Computed values

formula & space group & functional & remark & conduction-band effective mass [m0] \\
\hline
LiBaBi & P4/nmm, no. 129 & r2SCAN & doubtful & 0.57 \\
GaAl4Sb5 & Cm & OFR2 & - & 0.22 \\
Rb$_2$TeBr$_4$ & I4/mmm, no. 139 & PBEsol & - & 0.60 \\
AgZnInTe2Se & P1 & HISS & - & 0.12 \\
ZnGa$_2$Te$_2$Se$_2$ & C2, no. 5 & r2SCAN & - & 0.22 \\
YGaF$_6$ & Fm-3m, no. 225 & r2SCAN & - & 0.61 \\
Sb2GeO5 & Cmc21 & r2SCAN & - & 0.80 \\
Zn$_2$PtO$_4$ & Cmmm, no. 65 & r2SCAN & - & 0.31 \\
ordered Sc$_{0.4}$In$_{0.2}$Al$_{0.2}$Ga$_{0.2}$N & Cm, no. 8 & LDA & - & 0.54 \\
CsAuICl & Cm, no. 8 & LDA & - & 0.61 \\
ordered In$_{0.875}$Al$_{0.125}$P & F-43m, no. 216 & HSE06 & - & 0.11 \\
KNa$_2$Cu$_3$P$_2$ & R-3m, no. 166 & TASK & - & 0.23 \\